Simulation summary

- am-InGaZnO4, O atom (neighbours Zn at 1.95 Å (which has 6 O), Ga at 1.95 Å (6 O), Zn at 2.00 Å (5 O), In at 2.17 Å (7 O)), defect-free, quenched sample 7, 1 eV broadening, energy scale calibrated to ZnO's measured peak: LAK with a full core hole on r²SCAN geometries (remark: not checked against measurements; a learned potential made the glass) O K-edge XAS peak cross-section (1st of 3 peaks) 0.92 Mb, O K-edge XAS peak cross-section (peak 2 of 3) 1.00 Mb, O K-edge XANES peak cross-section (peak 3 of 3) 0.34 Mb